Calculated properties

compound; space group; method; result
Nb3Ru4Al; P4/mmm; DFT (r2SCAN); "average atomic basin volume of niobium from Bader analysis 13.0 Å^3; average atomic basin volume of ruthenium from Bader analysis 19.2 Å^3; average atomic basin volume of aluminum from Bader analysis 6.0 Å^3"
Yb2GaPO6; I4/m; DFT (r2SCAN); "average atomic basin volume of ytterbium from Bader analysis 13.1 Å^3; average atomic basin volume of gallium from Bader analysis 7.1 Å^3; average atomic basin volume of phosphorus from Bader analysis 3.0 Å^3; average atomic basin volume of oxygen from Bader analysis 10.9 Å^3"
Pt2Ag3Zn4; C2/m; DFT (r2SCAN); "average atomic basin volume of platinum from Bader analysis 20.2 Å^3; average atomic basin volume of silver from Bader analysis 16.1 Å^3; average atomic basin volume of zinc from Bader analysis 11.7 Å^3"
FeI3Cl4; Imm2; r²SCAN+U+rVV10; "average atomic basin volume of iron from Bader analysis 11.2 Å^3; average atomic basin volume of iodine from Bader analysis 43.4 Å^3; average atomic basin volume of chlorine from Bader analysis 35.5 Å^3"